DFT results

- MgZrAuAg [F-43m]: WC lowest optical phonon at the zone centre (negative if imaginary) 97.22 cm⁻¹